ordered Ge$_{1.5}$Sn$_{1.5}$N$_{4}$ [R-3m] was studied in revPBE (remark: doubtful: it includes the strain energy of another functional's geometry), where its formation energy equals 0.35 eV/atom.